Crystal	Case	Theory	Remark	C_Q(¹⁷O) [MHz]
a-InGaZnO₄ cooled at a rate of 270 × 10¹² K/s	O atom (bonded to 1 In, 1 Ga and 1 Zn; 3.52 Å from the defect) at interstitial H (charge -1; as H on metal; nearest metals Zn at 1.7 Å, In at 1.8 Å, Ga at 2.5 Å, Zn at 3.3 Å and Zn at 3.3 Å)	LAK on r2SCAN geometries	such values missed their lab check; a learned potential made the glass; usually not the lowest form at this charge	3.71